First-principles data

MnAu₄ [C2/m] | PBEsol (remark: not the ground state) | total magnetic moment per atom: 0.00 μ_B/atom; vs experimental value: MnAu4 (Ni4Mo type, I4/m): saturation moment per atom 0.83 μB (0 K, ordered state)
NiO [R-3m], +1.5% uniaxial strain along [1-100] | PBEsol+SOC | total magnetic moment per atom: 0.00 μ_B/atom
UAuP₂ [I4/mmm] | PBEsol+SOC (remark: doubtful) | total magnetic moment per atom: 0.01 μ_B/atom
W₂VS₅Te [P3m1] | HSE06+D3(BJ) | total magnetic moment per atom: 0.11 μ_B/atom
PuOs2 [Fd-3m] | r2SCAN (remark: doubtful) | total magnetic moment per atom: 1.34 μ_B/atom
SrCuF₄ [I4₁/a] | HSE06 | total magnetic moment per atom: 0.17 μ_B/atom
K₄Na₅Fe₃F₁₈ [P3̄m1] | PBE+U | total magnetic moment per atom: 0.50 μ_B/atom
Sc₄MnRu [Pmmn], keeping the Ti₄MnRu lattice | PBEsol | total magnetic moment per atom: 0.04 μ_B/atom
La₅TiSe₄ [I4/m] | HSE06 | total magnetic moment per atom: 0.56 μ_B/atom
MgMnF₆ [Fm3̄m], up-up-down-down antiferromagnetic order | optPBE-vdW | total magnetic moment per atom: 0.00 μ_B/atom
NbCo8 [I4/mmm], on the lattice of MnCo8 | r2SCAN | total magnetic moment per atom: 1.30 μ_B/atom
IrNi₅ [P6̄2m] | HSE06 | total magnetic moment per atom: 0.79 μ_B/atom
Ni₁₃CoIr₂ [P4/mmm] | LDA | total magnetic moment per atom: 0.54 μ_B/atom
TaFePt₂ [I4/mmm], up-up-down spin configuration | LDA | total magnetic moment per atom: 0.16 μ_B/atom
Co3Cu [P-6m2], -1.6% biaxial strain in the (0001) plane | PBEsol | total magnetic moment per atom: 1.16 μ_B/atom
Rh₄CoSi₂ [R3̄m], parallel (FM) spin order | HSE12s | total magnetic moment per atom: 0.42 μ_B/atom
Co₂Au₂CuSb [P6̄m2] | rMGGAC (remark: doubtful: the run may have ended in a false, metastable or unconverged electronic or spin state) | total magnetic moment per atom: 0.33 μ_B/atom
Cr₂Ru₃Ga [P4/mmm] | r2SCAN | total magnetic moment per atom: 0.57 μ_B/atom
HfMn₂Ga₅ [I4/mmm], alternating spin-up and spin-down (101) planes | PBEsol | total magnetic moment per atom: 0.00 μ_B/atom
Cs₂CrClBr₅ [I4mm], alternating spin-up and spin-down (101) planes | PBEsol | total magnetic moment per atom: 0.00 μ_B/atom
CsTmS₂ [P6₃/mmc] | PBEsol+D3(BJ)+U | total magnetic moment per atom: 0.46 μ_B/atom
GdNbO4 [I41/a] | PBEsol | total magnetic moment per atom: 1.17 μ_B/atom
Mn₁₃Fe₃ [Amm2] | PBEsol (remark: doubtful) | total magnetic moment per atom: 0.07 μ_B/atom
rutile MnO₂, +0.75% equibiaxial strain in (001) | LDA | total magnetic moment per atom: 0.00 μ_B/atom
Sb2RuFeO6 [Cm] | PBEsol | total magnetic moment per atom: 0.45 μ_B/atom
CoPt₂Cu₃ [Pmmm], +0.5% equibiaxial strain in (001) | r2SCAN | total magnetic moment per atom: 0.43 μ_B/atom
NpMn₂ [Fd3̄m] | SOGGA11 | total magnetic moment per atom: 0.33 μ_B/atom; vs experimental value: NpMn2 (Laves phase, Fd-3m): saturation moment per atom 0.133 μB (polycrystal, 5 K, extrapolated to saturation)
Fe₂Pt₃Pd₂ [C2/m], up-up-down spin configuration | r2SCAN | total magnetic moment per atom: 0.35 μ_B/atom
MnSiN₂ [R3̄m] | PBEsol+SOC (remark: not the ground state) | total magnetic moment per atom: 0.00 μ_B/atom
Ir₂CoPdSi₂ [P3m1], -2% equibiaxial strain in (0001) | PBEsol | total magnetic moment per atom: 0.12 μ_B/atom
C₁₀H₁₀FeN₄O₁₀ [P1̄], P = 3 GPa | LDA+U | total magnetic moment per atom: 0.11 μ_B/atom
CoRu₅Sn₆ [C2/m] | PBEsol+SOC (remark: doubtful) | total magnetic moment per atom: 0.19 μ_B/atom